{"formula": "SmCoGe2", "sg": "Cmcm", "case": "(170) surface", "xc": "DFT-r2SCAN", "surface energy σ [J m-2]": 1.09}
{"formula": "BaCoGa6", "sg": "P4/mmm", "case": "(112) surface", "xc": "DFT-r2SCAN", "surface energy σ [J m-2]": 0.93}
{"formula": "Pr3Tm2Ru2", "sg": "C2/c", "case": "(110) surface", "xc": "DFT-r2SCAN", "surface energy σ [J m-2]": 1.05}
{"formula": "VRu2Os3", "sg": "P-62m", "case": "(10-13) surface", "xc": "DFT-r2SCAN", "surface energy σ [J m-2]": 3.16}
{"formula": "tetragonal Ba₁₂S₂₈TiZn₁₂Zr (321) surface", "sg": "No. 87", "xc": "DFT-r2SCAN", "remark": "perhaps lowered by a distortion", "surface energy σ [J m-2]": 0.57}
{"formula": "monoclinic ordered CoGe₀.₅Si₀.₅ (102) surface", "sg": "No. 4", "case": "non-spin-polarized", "xc": "DFT-r2SCAN", "surface energy σ [J m-2]": 1.78}
{"formula": "cubic Ca₃Cu₄Zn₄ (111) surface", "sg": "No. 217", "xc": "DFT-r2SCAN", "surface energy σ [J m-2]": 1.09}
{"formula": "hexagonal BeNi₂V (112̄0) surface", "sg": "No. 194", "case": "non-spin-polarized", "xc": "DFT-PBEsol", "surface energy σ [J m-2]": 2.67}
{"formula": "monoclinic Na₂SSe₂Sn (131) surface", "sg": "No. 12", "xc": "DFT-r2SCAN", "surface energy σ [J m-2]": 0.29}
{"formula": "Mg2SnSeI4", "sg": "Cmcm", "case": "(010) surface", "xc": "DFT-r2SCAN", "surface energy σ [J m-2]": 0.02}
{"formula": "orthorhombic LaNiZn (100) surface", "sg": "No. 62", "case": "non-spin-polarized", "xc": "DFT-r2SCAN", "surface energy σ [J m-2]": 1.15}
{"formula": "tetragonal Ag₂SiTe₄Zn (001) surface", "sg": "No. 82", "xc": "DFT-r2SCAN", "remark": "may be polar", "surface energy σ [J m-2]": 0.42}